{"formula": "Bi2CoTi4", "sg": "I4/mcm", "xc": "r2SCAN, for the best-conducting or the mean polarisation", "remark": "above a zero of ε1 at 0.30 eV that is too damped to count", "lowest plasmon energy (best-conducting or mean polarization) [eV]": 16.87}
{"formula": "CuGePS", "sg": "R3m", "xc": "r2SCAN+rVV10", "net spin moment [μB/atom]": 0.0}
{"formula": "Th2CN", "sg": "R-3m", "xc": "r²SCAN", "shear modulus G [GPa]": 88, "Young's modulus [GPa]": 226}
{"formula": "ZrGeSb", "sg": "P4/nmm", "xc": "r2SCAN+D4", "mass density [g/cm³]": 7.53, "energy above the lowest-energy combination of other phases [meV/atom]": 2, "DOS(EF) [per eV per atom]": 0.31}
{"formula": "germanium diselenide", "sg": "I-42d", "xc": "r²SCAN", "calculated bandgap energy [eV]": 2.0, "experiment": "GeSe2 (amorphous, glass): optical gap = 2.24 eV (approximate)"}
{"formula": "BaCd", "sg": "Pm-3m", "xc": "phonons alone in r2SCAN, at 300 K", "r2SCAN electron mean free path at room temperature, including any spin-orbit correction [nm]": 6.3, "resistivity due to electron-phonon scattering at room temperature [micro-ohm cm]": 26.56}
{"formula": "CaCd2Se3", "sg": "Cc", "xc": "r²SCAN", "mass density [g/cm³]": 4.50, "energy above the lowest-energy combination of other phases [meV/atom]": 119, "cohesive energy Ec [eV atom⁻¹]": 3.13}
{"formula": "stannite GaZn2CuS4", "xc": "Boltzmann equation in r2SCAN+rVV10", "ratio of coherence conductivity κc to total lattice thermal conductivity κL at room temperature (BTE with the r2SCAN functional) [%]": 1.00, "ratio of κL in the most conductive direction to that in the least conductive at room temperature (Boltzmann transport, r²SCAN)": 1.06, "lowest directional κL at room temperature (r2SCAN, phonon BTE) [W m⁻¹ K⁻¹]": 17.21, "mean ratio of phonon line width to phonon frequency at room temperature (DFT-BTE, r2SCAN) [%]": 1.90, "mean phonon thermal conductivity κph at room temperature calculated using r2SCAN with van der Waals corrections [W m⁻¹ K⁻¹]": 17.57}
{"formula": "Ti3Hf2C4", "sg": "C2/m", "xc": "Ziman's formula (on r2SCAN's electron-phonon coupling, with PBEsol's spin-orbit correction)", "d ln ρe-ph/dT at room temperature (r2SCAN, SOC-corrected where applicable) [% per K]": 0.498}
{"formula": "wurtzite-derived MoZn3N4", "case": "wavelength: 355, thickness: 2000, diameter: 50, bias: 3, gap: HSE06, bands: semilocal, shift: -0.79", "xc": "HSE06, with r2SCAN's spin-orbit correction and a shift set by hand", "remark": "with an input set by hand", "calculated photodiode Eg [eV]": 2.49}
{"formula": "SnPd6Hf", "sg": "P4/mmm", "xc": "r²SCAN", "r2SCAN electron-phonon resistivity at room temperature in the lowest-resistivity direction [micro-ohm cm]": 15.13}
{"formula": "Ag2MgSr2", "sg": "C2/c", "xc": "r²SCAN", "net spin moment [μB/atom]": 0.0}